CH3C adsorbed on Ni-terminated δ-Ni2Si(100) (axes b < a < c), lateral cell area: 1.05 nm² by RPBE//rev-vdW-DF2 (remark: not checked against measurements) → mean formation energy per adsorbate at 1.0 per nm², against CH4(g) and H2(g) 2.81 eV, mean formation energy per adsorbate at 1.9 per nm², against CH4(g) and H2(g) 2.88 eV, mean formation energy per adsorbate at 2.9 per nm², against CH4(g) and H2(g) 2.98 eV, mean formation energy per adsorbate at 9.6 per nm², against CH4(g) and H2(g) 3.48 eV
gaseous CoOF2, name: difluorooxocobalt by r²SCAN-D4//ωB97X-D3(BJ) (remark: not checked against measurements) → electron affinity (vertical) 2.72 eV, adiabatic electron affinity (EA_a) 3.65 eV, negative-ion vertical detachment energy 4.33 eV
monoclinic HfO2 (space group P21/c), vacancy of O next to interstitial H, charge +1, at a 3-fold site of O, C1 symmetry, local vibrational mode: the 2nd highest of 2 by HSE06 at r²SCAN's lattice (remark: the H fills the vacancy) → mode frequency (harmonic) 1113 cm^-1
amorphous indium zinc oxide with an atomic In:Zn ratio of 5:1, O atom (bonded to 3 In; to 4 In without the defect; 2.98 Å from the defect) at interstitial H (charge -1; as H on metal; nearest metals In at 1.8 Å, In at 2.6 Å, In at 2.7 Å, In at 3.0 Å and In at 3.1 Å) by r2SCAN (remark: such values missed their lab check; a learned potential made the glass; usually not the lowest form at this charge) → ¹⁷O quadrupole coupling C_Q (eQV_zz/h) 3.43 MHz, quadrupole asymmetry parameter η 0.56
β-gallium(III) oxide (space group C2/m, no. 12), interstitial N atom by DD-RSH-CAM (remark: a lower state may be missing; a charge may not be stable; a further charge may be stable; the guest may have taken a host atom's site; this method missed its lab check) → lowest stable net charge -3 e
amorphous SiO2 surface with an OH density of 4.1 nm⁻², reaction OH* + ethanedithiol → C2H5S2* + H2O (ethanedithiol = 1,2-ethanedithiol), slab cell with a surface area of 1.45 nm² by r²SCAN+rVV10 (remark: this method missed its lab check on barriers; one patch of a glass that a learned potential made; the slab has a lower form) → reaction barrier from the adsorbed state 1.60 eV, energy of the transition state with respect to the separated reactants 0.71 eV
two-atom system of uncharged H and K in free space, lowest state found, E(AB) − E(A) − E(B) by scalar-relativistic PBE0 (remark: not checked against measurements) → interaction energy at a separation of 0.6 Å 42.72 eV, interaction energy at a separation of 0.7 Å 26.64 eV, interaction energy at a separation of 0.8 Å 17.60 eV, interaction energy at a separation of 0.9 Å 12.26 eV, interaction energy at a separation of 1 Å 8.529 eV, interaction energy at a separation of 1.1 Å 5.847 eV
aqueous [Fe(C3H4N2)(OH)(H2O)4]²⁺ ion, octahedral, sextet, ligand bound by 1 ring N, protonated at ring N; ligand, in any protonation state: pyrazole by B3LYP-D4/C-PCM with 12 explicit outer waters → average Fe–N(ring) bond length 2.110 Å, average Fe–O(hydroxide) bond length 1.882 Å, mean Fe–O(aqua) distance 2.098 Å, number of solute–H···OH₂ hydrogen bonds to the outer waters 8, number of solute–outer water hydrogen bonds with the solute as acceptor 2
hydroxylated monoclinic ZrO2(-111) facet bearing 4.5 bridging OH groups per square nanometer, reaction [C4H12NSi]* + Ru(EtCp)2 → EtCp* + [C4H12NSi]Ru(EtCp)* (Ru(EtCp)2 = bis(ethylcyclopentadienyl)ruthenium) at a full inhibitor layer of bis(dimethylamino)dimethylsilane (bound by SiMe2(NMe2)2 + H* → SiC4H12N* + C2H7N; 2.3 per nm²), 1.33 nm² supercell, gas pressure 10 Pa by transition-state theory on r²SCAN+rVV10 (remark: not checked against measurements; from a constrained structure, not a true saddle; the final products' energy is unknown; the reference layer relaxed to a lower form; with estimated vibrations) → log10(r_net / s⁻¹) per site at 150 °C, competing reactions neglected -63.2, log10(r_net / s⁻¹) per site at 250 °C, competing reactions neglected -51.5, log10(r_net / s⁻¹) per site at 350 °C, competing reactions neglected -43.5
amorphous mixed oxide of indium, gallium and zinc in the atomic proportions 2:1:1, O atom (bonded to 2 In and 2 Zn at 2.00 to 2.19 Å), quenched sample no. 4, free of defects by r2SCAN (remark: such values missed their lab check; a learned potential made the glass) → ¹⁷O quadrupole coupling C_Q (eQV_zz/h) 3.03 MHz, quadrupole asymmetry parameter η 0.56
amorphous mixed oxide of indium, gallium and zinc in the atomic proportions 10:1:1, In atom (neighbours O at 2.08, 2.15, 2.16 and 2.18 Å; nearest metal In at 2.99 Å; 2.9 Å from the defect) with the most spin in its sphere at an O vacancy holding one H (charge 0; as H on metal; the missing O was bonded to 4 In; nearest metals In at 1.9 Å, In at 2.3 Å, Zn at 2.6 Å, In at 2.8 Å and In at 2.9 Å) by HSE06 on r²SCAN geometries (remark: a learned potential made the glass; it may ionize in a larger cell; this form is never the stable one in HSE06) → integrated s spin density within the atom's PAW sphere 0.105 electrons, p-orbital spin population in the atom's PAW sphere 0.076 electrons, net spin of d character in the atom's projector augmented-wave sphere 0.011 electrons
bare W(110), HfCl4 adsorbed on a full inhibitor layer of methanesulfonic acid (bound by MeSO3H → CH3SO3* + ½ H2; 6.1 per nm²), 1.48 nm² cell by r²SCAN+rVV10 (remark: not checked against measurements) → molecular adsorption energy (negative if bound) -1.10 eV